Relaxed structures from a DFT study of the reaction TiCl4* → TiCl3* + Cl* on Al-terminated Al3Ti(110) precovered with 17.9 Ti per nm²

They can include metastable forms and reference structures, such as a clean host or a free molecule. Learned potentials proposed many of the starting structures, and made any amorphous part.

A slab (Al66Ti43), relaxed in rev-vdW-DF2 with the first 48 atoms held:
109
Lattice="10.842 0 0 -2.7105 12.9145 0 0 0 27.5" pbc="T T F"
Al 1.355 2.152 6
Al 4.066 2.152 6
Al 6.776 2.152 6
Al 9.487 2.152 6
Al -1.355 6.457 6
Al 1.355 6.457 6
Al 4.066 6.457 6
Al 6.776 6.457 6
Al -1.355 10.762 6
Al 1.355 10.762 6
Al 4.066 10.762 6
Al 6.776 10.762 6
Al 0 0 7.355
Ti 2.711 0 7.355
Al 5.421 0 7.355
Ti 8.132 0 7.355
Ti 0 4.305 7.355
Al 2.71 4.305 7.355
Ti 5.421 4.305 7.355
Al 8.132 4.305 7.355
Al 0 8.61 7.355
Ti 2.711 8.61 7.355
Al 5.421 8.61 7.355
Ti 8.131 8.61 7.355
Al 1.355 2.152 8.71
Al 4.066 2.152 8.71
Al 6.776 2.152 8.71
Al 9.487 2.152 8.71
Al -1.355 6.457 8.71
Al 1.355 6.457 8.71
Al 4.066 6.457 8.71
Al 6.776 6.457 8.71
Al -1.355 10.762 8.71
Al 1.355 10.762 8.71
Al 4.066 10.762 8.71
Al 6.776 10.762 8.71
Ti 0 0 10.066
Al 2.711 0 10.066
Ti 5.421 0 10.066
Al 8.132 0 10.066
Al 0 4.305 10.066
Ti 2.71 4.305 10.066
Al 5.421 4.305 10.066
Ti 8.132 4.305 10.066
Ti 0 8.61 10.066
Al 2.711 8.61 10.066
Ti 5.421 8.61 10.066
Al 8.131 8.61 10.066
Al 4.064 2.144 11.42
Al 6.786 2.152 11.394
Al 9.497 2.152 11.415
Al -1.356 6.461 11.443
Al 1.347 6.454 11.41
Al 4.055 6.455 11.39
Al 6.776 6.463 11.415
Al -1.354 10.765 11.425
Al 1.363 10.765 11.443
Al 6.766 10.762 11.44
Al 1.355 2.146 11.454
Al 4.063 10.761 11.493
Ti 8.143 0.012 12.746
Al 2.699 4.278 12.737
Ti 5.421 4.305 12.69
Al -0.007 8.613 12.748
Ti 2.697 8.594 12.745
Ti 2.719 0.008 12.804
Al 5.443 0.003 12.784
Ti -0.004 4.311 12.784
Al 8.14 4.319 12.751
Al 5.396 8.611 12.796
Ti 8.118 8.604 12.754
Al -2.704 12.907 12.774
Al 6.764 2.224 14.094
Al 9.553 2.175 14.144
Al 1.293 6.434 14.143
Al 4.092 6.372 14.083
Al 6.83 6.412 14.147
Al 4.022 2.216 14.159
Al 6.712 10.748 14.168
Al -1.349 10.762 14.169
Al 1.433 10.796 14.173
Al 1.37 2.14 14.31
Al 9.471 6.487 14.272
Al 4.074 10.765 15.075
Ti 5.332 0.234 15.512
Ti 8.123 0.302 15.511
Ti 8.231 4.192 15.49
Ti 5.461 4.321 15.467
Ti 2.642 4.404 15.467
Ti 2.769 8.278 15.51
Ti 5.473 8.332 15.538
Ti 0.032 8.676 15.479
Ti -2.674 12.812 15.51
Ti 8.105 8.7 15.602
Ti -0.026 4.305 15.706
Ti 0.025 12.752 15.748
Ti 9.646 1.947 16.947
Ti 6.776 2.338 16.889
Ti 3.942 2.394 16.916
Ti 4.09 6.232 16.911
Ti 6.941 6.292 16.904
Ti -1.343 10.645 16.936
Ti 1.717 10.595 16.908
Ti 6.429 10.907 16.897
Ti 1.257 6.717 16.978
Ti -1.285 6.845 17.027
Ti 1.453 2.534 17.068
Ti 4.126 9.431 17.497
Ti 4.008 12.099 17.493
